| Formula | System | Theory | Remark | Result |
|---|---|---|---|---|
| amorphous SiO2 with 4.1 OH/nm² | reaction O-H* + PH3 → O-PH2* + H2, in-plane cell area 1.45 nm² | rev-vdW-DF2//r2SCAN+rVV10 | r2SCAN+rVV10 missed its lab check on barriers; one patch of a glass that a learned potential made; the slab has a lower form | activation barrier from the adsorbed state 2.85 eV; E_TS relative to the separated reactants 2.38 eV |
| otherwise clean Si(001)-2×1, with one Ge atom just under the site | reaction Cl* + H* → HCl(g) (recombinative desorption) at the two atoms of one dimer (Si-Cl and Si-H), 2.36 nm² cell | r2SCAN+rVV10 | this method missed its lab check on barriers; a lower path may exist; no saddle was found | forward reaction barrier, E_a,fwd 2.94 eV; energetic span of the reaction path, desorption included (largest rise from any state to a later one) 2.94 eV |
| otherwise hydrogen-terminated 4H-SiC(0001) surface with steps one bilayer high | reaction Br* + H* → HBr(g) (recombinative desorption) at two neighbouring atoms of a step's edge (C-Br and C-H), in-plane supercell area 2.62 nm² | RPBE//r2SCAN+rVV10 | r2SCAN+rVV10 missed its lab check on barriers; a spin crossing wasn't calculated; no saddle was found | forward reaction barrier, E_a,fwd 2.51 eV |
| otherwise H-covered Si(001)-2×1, with one As atom in the nearest like top site that isn't bonded to the site | reaction Cl* + H* → HCl(g) (recombinative desorption) at the two atoms of one dimer (Si-Cl and Si-H), no H on As, 2.36 nm² cell | HSE06-D3(BJ)//r2SCAN+rVV10 | r2SCAN+rVV10 missed its lab check on barriers; the saddle may be that of another motion | forward reaction barrier, E_a,fwd 2.71 eV; E_b,rev referenced to the adsorbed products 0.05 eV; energetic span of the reaction path, desorption included (largest rise from any state to a later one) 3.00 eV |
| (0001)-oriented β-Si3N4 covered by NH2 and NH species at respective areal densities of 6.0 and 6.0 per nm² | etch step (*N)2(*NH)SiF + HF(g) + H2O(g) → (*N)2SiF2···*NH2 + H2O(g) (HF adding across the Si-N back bond (to *NH), with H2O as the proton's relay; biaxially strained by +4%), A_cell = 1.62 nm² | r2SCAN+rVV10 | this method missed its lab check on barriers; the saddle covers only part of the step | activation energy from the adsorbed state 1.12 eV; TS energy relative to isolated reactants -0.11 eV; reverse activation barrier with respect to the adsorbed final state 0.63 eV; overall reaction barrier, taken as the greatest climb from any state to a later one on the energy profile including desorption 1.16 eV |
| clean Si(001)-(2×1) with one P atom in the nearest equivalent top-layer site not bonded to the reaction site | reaction AsH3(g) → AsH2* + H* (dissociative adsorption) at the two atoms of one dimer (bare Si and bare Si), in-plane supercell area 2.36 nm² | RPBE//r2SCAN+rVV10 | r2SCAN+rVV10 missed its lab check on barriers; the adsorbed state is at another site | activation energy from the adsorbed state 0.57 eV |
| bare copper(111) | reaction triazole → C2H2N3* + H* (by N-H scission; triazole = 1,2,4-triazole), in-plane cell area 0.88 nm² | RPBE//r2SCAN+rVV10 | r2SCAN+rVV10 missed its lab check on barriers | activation barrier from the adsorbed state 1.20 eV; E_TS relative to the separated reactants 1.15 eV |
| otherwise H-covered Si(001)-2×1 | reaction Si4H10(g) → Si2H5* + Si2H5* (dissociative adsorption) at the two atoms of one dimer (bare Si and bare Si), 2.36 nm² cell | HSE06-D3(BJ)//r2SCAN+rVV10 | r2SCAN+rVV10 missed its lab check on barriers; a lower path may exist | activation energy from the adsorbed state 1.07 eV; E_TS relative to separated reactants -0.03 eV; ΔE‡_rev 3.13 eV; E_a,overall (largest energy increase from any state to a later one) 1.07 eV |